DFT results

compound	symmetry	system	method	ionization potential (IP) [eV]
Cl6CoIr	C2, monoclinic	2D sheet, 2L	HSE06	7.35